With r2SCAN meta-GGA, we obtain for an O atom (neighbours Zn at 1.93 Å (which has 4 O), Zn at 2.05 Å (4 O), In at 2.18 Å (6 O), In at 2.39 Å (6 O); 2.59 Å from the defect) at an O vacancy (charge 0; the missing O was bonded to 1 In, 1 Ga and 2 Zn; nearest metals Ga at 1.5 Å, Zn at 1.8 Å, In at 2.3 Å, Zn at 2.6 Å and Ga at 3.4 Å) in amorphous InGaZnO4 (cooled at 270 K/ps) (remark: such values missed their lab check; a learned potential made the glass; the structure isn't a minimum in HSE06; includes a lasting rearrangement of the glass; the sign means little, as η is near 1) a quadrupole coupling C_Q of ¹⁷O of -1.33 MHz and a field-gradient asymmetry η of 0.91.